DFT results

LDA gives a N dopant on a C site (next to 6 Nb) in trigonal TiNb3Al2C2 (space group P3m1, trigonal) (substitution level 1/8) (remark: doubtful) a substitution energy E_sub of -1.6 eV.
GGA-PBEsol predicts that the (100) surface of HgZn2S2Se (space group Imm2) (7.9 Å film) has an ionization potential (IP) of 5.8 eV.
MACE-MPA-0 (machine-learned potential) gives tetragonal NaMnSb (space group P4/nmm, tetragonal) (remark: not the ground state) an average volume per atom of 24 Å3/atom.
HSE gives a neutral missing N atom (site 2 of 4) in rhombohedral ScAl5N6 (space group R3, rhombohedral) (24 atoms/cell) a calculated maximum bandgap in the neighbourhood of the Fermi energy of 1.521 eV, a calculated E_gap (HOMO-LUMO) of 0.581 eV, a total spin moment per cell of 0.999 Bohr magnetons and a highest spin magnetic moment among all atomic sites of 0.277 Bohr magnetons.